{"formula": "Ti2Ta5", "sg": "R-3m", "case": "on the lattice of Ti2Mo5", "xc": "MS0", "calculated energy band gap [eV]": 0.00}
{"formula": "CaCu2O3", "sg": "Cmmm", "xc": "HSE06", "formation enthalpy [eV per atom]": -1.27}
{"formula": "SrNa2SiTe4", "sg": "I222", "case": "on the lattice of SrAg2SiTe4", "xc": "WC", "calculated energy band gap [eV]": 0.78}
{"formula": "hexagonal W3Co2Al3", "sg": "P-62m", "case": "+2.4% biaxial strain in the (11-20) plane", "xc": "MACE-MPA-0 (machine-learned potential)", "strain energy [meV per atom]": 10.83, "mean in-plane stress (negative in compression) [GPa]": 5.181}
{"formula": "delta-AuSn", "sg": "P63/mmc", "xc": "PBEsol", "elastic-constant Debye temperature TD [K]": 168.9}
{"formula": "tetragonal SnPb4S3Se2", "sg": "I4/mmm", "xc": "AM05", "remark": "doubtful: it includes the strain energy of another functional's geometry", "formation enthalpy [eV per atom]": -0.47}
{"formula": "trigonal SnTi3C2Se2", "sg": "P3m1", "xc": "PET-OMat-S (machine-learned potential)", "formation enthalpy [eV per atom]": -0.63}
{"formula": "trigonal W2VSnSe8", "sg": "P3m1", "case": "on the lattice of W2VSnS8", "xc": "rMS-RPBEl", "N(E) within ~0.4 eV of EF [states/eV per atom]": 0.423}
{"formula": "monoclinic CH7N7O4", "sg": "Pc", "case": "+3.6% biaxial strain in the (001) plane", "xc": "r2SCAN+D3(BJ)", "first-shell H bond distance (max.) [angstrom]": 1.018}
{"formula": "Ga2AlPAs2", "sg": "Imm2", "xc": "PBEsol", "formation enthalpy [eV per atom]": -0.39}
{"formula": "Ga5As2Sb3", "sg": "R3m", "case": "+0.75% biaxial strain in the (0001) plane", "xc": "r2SCAN", "out-of-plane strain ε⊥ for the (0001) orientation [%]": -0.333}
{"formula": "trigonal TiNb3CN3", "sg": "P3m1", "xc": "r2SCAN", "volume per atom [Å3/atom]": 10.7}
{"formula": "MgZn3O4", "sg": "Pmc21", "xc": "r2SCAN", "direction-averaged hole mass mh (harmonic mean) [mₑ]": 0.877}
{"formula": "monoclinic BaAg2IrF8", "sg": "P2/m", "case": "+3% biaxial strain in the (100) plane", "xc": "r2SCAN", "cell parameter a [angstrom]": 4.302, "lattice constant b [angstrom]": 7.920, "lattice constant c [angstrom]": 5.649, "calculated density [g cm⁻³]": 6.087, "mean NN distance [angstrom]": 2.170, "shortest F–X distance (X in the first shell) [angstrom]": 1.942}
{"formula": "rhombohedral SiBiSe3", "sg": "R-3", "xc": "LDA", "formation enthalpy [eV per atom]": -0.38}
{"formula": "epsilon-Cu3Sn", "sg": "Pmmn", "case": "+1.2% uniaxial strain along [010]", "xc": "PBEsol", "N(E) within ~0.2 eV of EF [states/eV per atom]": 0.265, "strain energy [meV per atom]": 0.475, "uniaxial normal stress (compression negative) [GPa]": 1.104}
{"formula": "cubic Rb2SeBr6", "sg": "Fm-3m", "case": "on the lattice of Rb2SeCl6", "xc": "SCAN", "electron effective mass [mₑ]": 0.26}
{"formula": "ZnTe", "sg": "P6422", "case": "-3% biaxial strain in the (10-10) plane", "xc": "TASK", "electron effective mass [mₑ]": 0.11, "observed": "unstrained ZnTe (cubic, F-43m): electron mass = 0.122 m_e"}
{"formula": "Sn2SSe3", "sg": "Pmm2", "xc": "HSEsol", "calculated energy band gap [eV]": 0.00}
{"formula": "hexagonal VGe2", "sg": "P6_222", "case": "+2% biaxial strain in the (0001) plane", "xc": "r2SCAN", "out-of-plane strain ε⊥ for the (0001) orientation [%]": -0.712}
{"formula": "TaIr", "sg": "Pnma", "xc": "LDA", "remark": "doubtful: it includes the strain energy of another functional's geometry", "formation enthalpy [eV per atom]": -0.54}
{"formula": "FePdPt2Ni4", "sg": "P-4m2", "xc": "PET-OMat-S (machine-learned potential)", "remark": "without LO-TO splitting", "highest Γ-point phonon frequency [cm-1]": 248}
{"formula": "monoclinic Hf3PtS2Se6", "sg": "P2/m", "case": "-1% uniaxial strain along [010]", "xc": "PET-OMat-S+D3(BJ) (machine-learned potential)", "strain energy [meV per atom]": 0.881, "uniaxial normal stress (compression negative) [GPa]": -1.212}
{"formula": "rhombohedral CdRhCl6", "sg": "R-3", "xc": "r2SCAN", "N(E) within ~0.2 eV of EF [states/eV per atom]": 0.765}
{"formula": "tetragonal CdTaNO2", "sg": "P4mm", "xc": "PBEsol", "remark": "doubtful", "relative permittivity εr (electronic contribution, averaged over directions)": 8.583, "directionally averaged long-wavelength refractive index": 2.930}
{"formula": "tetragonal In8P7Sb", "sg": "P-4m2", "xc": "GFN1-xTB (tight binding)", "elastic constant C44 [GPa]": 27.86, "Poisson's ratio (Hill)": 0.352, "HV (empirical estimate) [GPa]": 3.217, "longitudinal wave speed cL in a polycrystal [km s⁻¹]": 4.426, "polycrystalline shear wave velocity [km s⁻¹]": 2.114, "elastic-constant Debye temperature TD [K]": 234.9}
{"formula": "monoclinic SrCF", "sg": "C2/m", "case": "-1.5% biaxial strain in the (001) plane", "xc": "GLLB-SC", "electron effective mass [mₑ]": 1.00}
{"formula": "cubic CaPbSn2O6", "sg": "Fm-3m", "xc": "WC", "remark": "doubtful: it includes the strain energy of another functional's geometry", "ΔE relative to P4/mmm [meV per atom]": 3.34}
{"formula": "orthorhombic Mn2Co2Ni3", "sg": "Cmmm", "xc": "SevenNet-0 (machine-learned potential)", "remark": "not the ground state", "volume per atom [Å3/atom]": 11.0}
{"formula": "NbPt2Al5", "sg": "I4/mmm", "xc": "RPA@r2SCAN", "formation enthalpy [eV per atom]": -0.66}
{"formula": "orthorhombic NbIr", "sg": "Pmma", "xc": "r2SCAN", "remark": "doubtful: two programs disagree under PBEsol", "refractive index at a wavelength of 589 nm": 3.793}
{"formula": "hexagonal TaNb2ZrS8", "sg": "P-6m2", "xc": "LDA (VWN)", "N(E) within ~0.4 eV of EF [states/eV per atom]": 0.591}